trigonal NiTiTeO6 (P-31c); r2SCAN+U; energy above the convex hull 56 meV/atom; D_calc 5.56 g/cc; formation energy E_f calculated with spin–orbit coupling (SOC) -1.849 eV/atom
trigonal Zr4Ge2CN (P-3m1); r2SCAN meta-GGA; Zr 4d partial density of states at the Fermi level per eV per Zr atom 0.54; Ge 4s partial density of states at the Fermi level per eV per Ge atom 0.020; Ge 4p partial density of states at the Fermi level per eV per Ge atom 0.31; C 2p partial density of states at the Fermi level per eV per C atom 0.060; N 2p partial density of states at the Fermi level per eV per N atom 0.072
In6I5Cl (C2/m); r2SCAN+rVV10; average In Bader charge 0.64 e; average I Bader charge -0.61 e; average Cl Bader charge -0.78 e
orthorhombic TaMo3 (Immm); r2SCAN meta-GGA; Im ε_inter at ħω = 0.5 eV 44; Im ε_inter at ħω = 0.75 eV 29; Im ε_inter at ħω = 1 eV 34; Im ε_inter at ħω = 1.25 eV 35; Im ε_inter at ħω = 1.5 eV 32; Im ε_inter at ħω = 2 eV 27
tetragonal LaYCu (I4mm); r2SCAN meta-GGA; Im ε_inter at ħω = 3 eV 8.1; Im ε_inter at ħω = 5 eV 6.1
hexagonal Ti4GaC2Se (P-6m2); r2SCAN meta-GGA; Ti–C nearest-neighbor distance 2.13 Å; Ti–Se nearest-neighbor distance 2.59 Å; Ti–Ga nearest-neighbor distance 2.83 Å
rhombohedral NiMnI4 (R-3m); HSE06 hybrid DFT; max abs(m) in Mn atomic spheres 4.61 Bohr magnetons; max abs(m) in Ni atomic spheres 1.56 Bohr magnetons; max abs(m) in I atomic spheres 0.15 Bohr magnetons
orthorhombic Rb3BrCl2 (Immm); r2SCAN+rVV10 shifted to the HSE06 gap; optical absorption edge at 1 μm⁻¹ (direct transitions only) 5.90 eV; computed optical absorption onset relative to Eg 0.06 eV; optical absorption edge at 10 μm⁻¹ (direct transitions only) 6.79 eV; absorption coefficient at 589 nm from direct transitions 0.00 per μm; ideal solar cell efficiency η (thickness L = 0.5 μm, direct absorption) 0.0 %